We ran B3PW91 on chalcopyrite zinc tin nitride in I-42d and found that its calculated smallest valence-to-conduction band gap at the same k-point is 1.454 eV.

When Hg2Zn2Se3Te in C2 is calculated with hybrid DFT (HSE06), the calculated smallest valence-to-conduction band gap at the same k-point is 0.949 eV and the harmonic mean of the directional hole effective masses is 0.171 m_e.